Within DFT (PBEsol), rhombohedral BiTlF6 (R-3, no. 148) is found to have a volume of 19.4 Å³ per atom.
orthorhombic Ba4BiAsO8 (Cmmm, no. 65) (+1.5% uniaxial strain along [100]) was studied in r2SCAN meta-GGA, where its volume equals 16.8 Å³ per atom.
AuPdAgIn (Pmmm) was studied in optB88-vdW, where its volume equals 17.9 Å³ per atom.
Bi2Si2O7 (C2/m) (at 12 GPa) was studied in optB88-vdW, where its volume equals 12.4 Å³ per atom.
tetragonal Mg2LaAg2 (I4/mmm, no. 139) was studied in r2SCAN meta-GGA, where its volume equals 23.9 Å³ per atom.
ZrAgCu4 (F-43m) was studied in EAM (force field), where its volume equals 13.8 Å³ per atom.
Within PET-OMAD-S (machine-learned potential), cubic AlTe (Fm-3m, no. 225) is found to have a volume of 24.1 Å³ per atom.
Within r2SCAN meta-GGA, monoclinic Ga3AlN3Sb (Cm, no. 8) is found to have a volume of 14.5 Å³ per atom.